When the (100) surface of Ga3Al2N2P3 [I-4m2] (5.4 Å film) is calculated with vdW-DF3-opt2, the E_vac − E_F is 4.92 eV.

We ran GGA-PBEsol on molybdenum incorporated on the titanium sublattice in K2NiF4-type strontium orthotitanate (1 in every 5 substituted) (remark: doubtful: the moment doesn't fit the electron count, so bands are partly filled on this k-mesh) and found that its total magnetization of the cell is 1.721 μ_B and its maximum local spin moment is 0.751 μ_B.

We ran SOGGA on Sc3Se [P1] and found that its mean density of states in a window of roughly ±0.4 eV centred on E_F is 1.200 states/eV per atom.

We ran GGA-PBEsol on a neutral O interstitial in Ru2CuAl3 [P4/mmm] (24-atom cell) (remark: doubtful) and found that its mean density of states in a window of roughly ±0.4 eV centred on E_F is 0.362 states/eV per atom.

When the (11-20) surface of Au2AgZn [R-3m] (13.1 Å film) is calculated with GGA-PBEsol, the surface energy γ is 1.15 J m-2.

When a slab cut parallel to the (110) plane of CuFe2Zr3 (around 9 Å in thickness) is calculated with SOGGA, the mean density of states in a window of roughly ±0.2 eV centred on E_F is 0.863 states/eV per atom.

When the (010) facet of orthorhombic Zn2HgSSe2 [No. 44] (thickness t = 8.1 Å) is calculated with HISS (remark: doubtful: it includes the strain energy of another functional's geometry), the surface energy γ is 0.34 J m-2.

When neutral oxygen in an interstitial position in orthorhombic Cd6Se5Te [No. 25] (vs. pure elements, 24 atoms/cell) is calculated with optB86b-vdW (remark: doubtful: it includes the strain energy of another functional's geometry), the formation energy E_f is -0.27 eV.